Simulation summary

| crystal | case | method | remark | mean length of the bonds involved in the stretch [Å] |
|---|---|---|---|---|
| SiO2(101) (α-cristobalite, 4.9 single silanols/nm²) | band of the C-H stretch of CH2 bonded to C and N (the 2nd highest in wavenumber of 3 such; one mode per cell) at the reacting site after the step O-H* + SiMe3(NC4H8) → O-SiMe2(NC4H8)* + CH4, 1.6 nm² surface cell | DFT (PBEsol) | the product may have lower forms | 1.103 |